First-principles data

In experiments on InS (Pnnm), the formation enthalpy is -32 kcal/mol (298 K). cubic indium sulfide (InS) [F-43m] was studied in PET-OMat-S (machine-learned potential) (remark: doubtful: it includes the strain energy of another functional's geometry), where its formation energy equals -0.27 eV per atom. Within r2SCAN+rVV10, CdSnSeTe [P-6m2] (remark: doubtful: it includes the strain energy of another functional's geometry) is found to have a formation energy of -0.15 eV per atom. orthorhombic indium silver oxide (InAgO) [Pma2] (uniaxially strained by -0.8% along [010]) was studied in rev-vdW-DF2, where its volume equals 19.1 Å³ per atom. trigonal gallium aluminum phosphide (GaAlP2) [P3m1] (12% unlike-species pairs, P3m1 ordering) was studied in GFN1-xTB (tight binding), where its volume equals 21.9 Å³ per atom. Zr2Ni2GeSi [Pmn21] (on the lattice of Ti2Ni2GeSi) was studied in DFT (PBE), where its theoretical band gap Eg equals 0.00 eV. Within PBE+U, K2Pb2Cr2O7 [P-3] is found to have a net magnetization of 0.00 Bohr magnetons per atom. monoclinic BAl3N2P2 [Pm] was studied in DFT (PBE) (remark: without LO-TO splitting), where its highest phonon wavenumber at q = 0 (without LO–TO splitting) equals 813 cm⁻¹. Within DFT (PBE), orthorhombic WNbCN [Pmm2] is found to have a theoretical band gap Eg of 0.00 eV. tetragonal CuBS2 [I-42d] was studied in PET-OMat-S+D3(BJ) (machine-learned potential), where its volume equals 13.7 Å³ per atom. orthorhombic NiAuSn8 intermetallic [C222] (+3% biaxial strain parallel to (001), zero out-of-plane strain) was studied in DFT (PBEsol) (remark: doubtful), where its elastic strain energy equals 18.56 meV atom⁻¹. Within SevenNet-0 (machine-learned potential), NaBiO3 [C2/m] is found to have a lowest optical phonon frequency at Γ (imaginary shown as negative) of 88.40 cm⁻¹. Within PET-MAD-S 1.6 (machine-learned potential), BaPt5 [P6/mmm] (+1% biaxial strain in the (11-20) plane, other dimensions held) is found to have an elastic strain energy of 4.517 meV atom⁻¹ and a direction-averaged in-plane stress σip (positive for tension) of 3.678 GPa.